Simulation summary

Q: What does AMSET (r2SCAN's bands fitted to HSE06's, without spin-orbit coupling) give for MgZn5O6 in Cm (temperature: 300, bands: hse06, carriers: electrons, doping: 19)?
A: The share of polar phonons in the pure crystal's scattering of electrons at 300 K is 65 %, the rate at which polar phonons scatter electrons in the pure crystal at 300 K is 18.5 per ps, the Seebeck coefficient with 10¹⁹ electrons per cm³ at 300 K by AMSET is -130 μV/K and the ratio of the best axis's peak power factor with electrons at 300 K by AMSET to the worst axis's at that doping is 1.1.